First-principles data

IrCoGeSi (Pmn2_1, #31); r2SCAN+rVV10; formation energy: -0.37 eV per atom
LaRu2Ga2 (I4/mmm, #139); GGA-PBEsol; lowest zone-centre optic mode frequency (negative when imaginary): 48.72 cm-1
Nb4Co3Ir (I4/mmm, #139), -4.5% uniaxial deformation along [110]; r²SCAN; density of states within about 0.2 eV of the Fermi energy: 0.929 states/eV per atom; E_strain: 7.333 meV atom⁻¹; uniaxial tensile stress (negative in compression): -3.261 GPa
Ti2S3Te (P3m1); r2SCAN+rVV10; lowest zone-centre optic mode frequency (negative when imaginary): 31.43 cm-1
LiLaAg2 (R-3m, #166); GGA-PBEsol; density of states within about 0.2 eV of the Fermi energy: 0.694 states/eV per atom; mean magnitude of the group velocity on the Fermi surface: 4.333 10⁵ m/s; shear modulus (VRH average): 21.05 GPa; VRH Young's modulus: 55.86 GPa; c11: 81.86 GPa; c12: 37.30 GPa
V2TaCrNb2C6 (C2, #5); r²SCAN (remark: not the ground state; doubtful: the cell and its end members may not have kept one structure); alloy formation enthalpy from the Imm2 parent compounds VTaNbC3 and VCrNbC3: 4.729 meV atom⁻¹
ordered TiGe0.25Si1.75 (P4mm, #99), same cell size and shape as W4GeSi7; r²SCAN; density of states within about 0.4 eV of the Fermi energy: 0.789 states/eV per atom
Cu4Si (I4/m, #87), ε = +2.25% along [001], all other strain components zero; OFR2; density of states within about 0.2 eV of the Fermi energy: 0.266 states/eV per atom; E_strain: 3.421 meV atom⁻¹; uniaxial tensile stress (negative in compression): 4.466 GPa
Na2SnAs2 (P-3m1, #164); PBEsol+SOC; density of states within about 0.2 eV of the Fermi energy: 0.377 states/eV per atom
AlSe (R-3m, #166), same cell size and shape as AlTe; rev-vdW-DF2; lowest zone-centre optic mode frequency (negative when imaginary): 61.42 cm-1
CdHgZn2Se4 (P-42m, #111), under +4.5% shear between [110] and [001]; HSE06 (remark: without LO-TO splitting); ω_max(Γ): 199 cm-1
Ta3In (P4/mmm, #123); PET-MAD-S 1.6 (machine-learned potential); lowest zone-centre optic mode frequency (negative when imaginary): 109.8 cm-1